{"compound": "bilayer of GaSe-type Ga2SSe (Se-Ga-Ga-S from the bottom) on H-MoTe2 in AbA AccA stacking", "system": "sites lettered from the bottom, anions in capitals, strained to a common lattice", "method": "optB86b-vdW", "remark": "not checked against measurements; sensitive to the choice of valence shells", "energy relative to AbA BaaB stacking [meV per unit cell]": 74.44, "interlayer spacing between the facing atomic planes [Å]": 3.967}
{"compound": "an antiparallel bilayer of GaSe-type AlS on H-MoTe2 in AbA CbbC stacking", "system": "sites lettered from the bottom, anions in capitals, strained to a common lattice", "method": "optB86b-vdW", "remark": "not checked against measurements; sensitive to the choice of valence shells", "energy relative to AbA BaaB stacking [meV per unit cell]": 13.66, "interlayer spacing between the facing atomic planes [Å]": 3.417}